First-principles data

| Crystal | Symmetry | Case | measured | Method | Remark | Result |
|---|---|---|---|---|---|---|
| monoclinic PdNiSi₂ | #11 | (010) surface, 5.1 Å thick layer | - | DFT (PBE) | - | E_vac − EF 4.54 eV |
| B1 zirconium nitride | - | - | formation enthalpy -87 kcal/mol (298 K) | DFT (PBE) | doubtful: it includes the strain energy of another functional's geometry | formation energy -1.74 eV atom⁻¹ |
| rhombohedral ordered KCl₀.₇₅Br₀.₂₅ | #166 | Sr dopant on a K site (SrK) (next to 6 Cl), in-plane biaxial strain of +1%, (0001) orientation (pseudocubic {111}), 1-in-16 substitution | - | DFT (PBEsol) | - | substitution energy E_sub 0.84 eV |
| hexagonal AlNb₂ | #194 | (11-20) surface, 7.0 Å thick layer | - | DFT (PBEsol) | - | electronic density of states near the Fermi level (within about 0.2 eV) 0.941 states/eV per atom |
| Pb2ZnO3 | P4mm | Al substituting for Zn (site 1 of 2), 1 in 4 | - | optB88-vdW | doubtful: the moment doesn't fit the electron count, so bands are partly filled on this k-mesh | net spin magnetisation per cell 0.750 Bohr magnetons; maximum local spin moment 0.132 Bohr magnetons |
| marcasite FeTe2 | Pnnm | (010) surface, 9.2 Å film | - | DFT (PBE) | doubtful | E_vac − EF 4.56 eV |
| trigonal Hf₂ZrSe₄Te₂ | #156 | P dopant on a Se site (PSe) (site 4 of 4), 1-in-16 replacement | - | rev-vdW-DF2 | - | electronic density of states near the Fermi level (within about 0.4 eV) 0.237 states/eV per atom |
| trigonal RhAsI | #156 | sheet, 1 monolayer | - | PBE+D3(BJ) | doubtful | E_vac − EF 4.57 eV |
| rhombohedral MnBi₂Te₄ | #166 | sheet, 2L | - | PET-OMat-S+D3(BJ) (machine-learned potential) | - | cleavage energy 0.42 J/m² |
| rhombohedral TiTa₂NbC₄ | #160 | neutral Ti vacancy (VTi), 32-atom simulation cell | - | DFT (PBEsol) | - | electronic density of states near the Fermi level (within about 0.4 eV) 0.303 states/eV per atom |
| tetragonal Mg₃F₂Br₄ | #139 | - | - | MACE-MPA-0 (machine-learned potential) | - | average volume per atom 26.0 A^3/atom |
| tetragonal RuNiAl₂ | #123 | (110) surface, 10.5 Å thick layer | - | SevenNet-0 (machine-learned potential) | - | γ_surf 1.72 J/m² |